Computed values

formula	space group	system	method	remark	surface formation energy [J/m²]
AgPt4	I4/m, tetragonal	(100) surface, 9.4 Å thin film	HISS+SOC	doubtful: it includes the strain energy of another functional's geometry	2.00
SrKSb	P63/mmc, hexagonal	(10-10) surface, 5.0 Å thin film	r²SCAN+D3(BJ)-ATM+SOC	doubtful: it includes the strain energy of another functional's geometry	0.95
BaSiSe3	C2/m, monoclinic	(001) surface, 21.3 Å thin film	HSE06	-	0.11
InPt2Y2	P4/mbm, tetragonal	(100) surface, 3.8 Å thin film	WC	doubtful: it includes the strain energy of another functional's geometry	1.60
MoTa2Zr2C5	Imm2, orthorhombic	(010) surface, 4.5 Å thin film	r²SCAN	-	1.63
Ru2GeSi	P21, monoclinic	(001) surface, 4.8 Å thin film	r²SCAN	-	2.19
Al5Ti	C2/m, monoclinic	(010) surface, 12.8 Å thin film	HSE06	doubtful: it includes the strain energy of another functional's geometry	0.84
zinc metagermanate	Pnma, orthorhombic	(100) surface, 5.1 Å thin film	PBEsol	-	1.03
Cr2MoNbC2	P4mm, tetragonal	(110) surface, 8.6 Å thin film	MACE-MPA-0 (machine-learned potential)	-	2.06
Ba3AlN3	P63/m	(11-20) surface, 8.0 Å film	r²SCAN+D3(BJ)-ATM+SOC	-	1.00
GaCu2Y3Mg3	P-62m, hexagonal	(10-10) surface, 6.4 Å thin film	PET-OMat-S (machine-learned potential)	-	1.04
Sc5Fe	C2/m	(110) surface, 12.2 Å film	HSE06	doubtful: it includes the strain energy of another functional's geometry	1.74
AgIn4	I4/m	(001) surface, 4.9 Å film	PET-OMat-S (machine-learned potential)	-	0.33
TiSiC2	P-4m2, tetragonal	(100) surface, 14.3 Å thin film	r²SCAN	-	2.11
NbScSi	I4/mmm, tetragonal	(100) surface, 7.7 Å thin film	r²SCAN	-	2.01
Al2InB2As5	Cm, monoclinic	(010) surface, 3.8 Å thin film	BEEF-vdW	doubtful: it includes the strain energy of another functional's geometry	0.50
Sc2Fe2CSn2	C2/m, monoclinic	(010) surface, 5.1 Å thin film	PET-OMat-S (machine-learned potential)	-	1.34
InNbHfC	P-3m1, trigonal	(11-20) surface, 6.4 Å thin film	PBEsol	-	2.41
Zr4YN4	I4/m, tetragonal	(001) surface, 9.1 Å thin film	r²SCAN	-	1.56
Rb4Au2O	C2/m	(010) surface, 8.7 Å film	vdW-DF-cx	doubtful: it includes the strain energy of another functional's geometry	0.34
Al6Ni5Pt	Cmmm, orthorhombic	(010) surface, 12.3 Å thin film	HISS	doubtful: it includes the strain energy of another functional's geometry	1.85
TlCsF2	C2/m, monoclinic	(001) surface, 10.8 Å thin film	HSE06	-	0.28
PdBaP	P-6m2, hexagonal	(11-20) surface, 4.2 Å thin film	HSE06	doubtful: it includes the strain energy of another functional's geometry	0.77
Bi2NdLi3	P-3m1, trigonal	(10-10) surface, 4.0 Å thin film	PET-OMat-S (machine-learned potential)	-	0.75